Computed values

formula  space group  method  width of hyperbolic range [eV]  mean interband ε2 from 800 to 2500 nm
Zn6Ni3Sr  R3m, #160  DFT-r2SCAN  0.00  51
YNi2RhGa4  R-3m  DFT-r2SCAN  0.00  37
Ca2MgZn5  Cmcm  DFT-r2SCAN  0.00  51
Pt3LiB  P-62m, #189  DFT-r2SCAN  0.00  28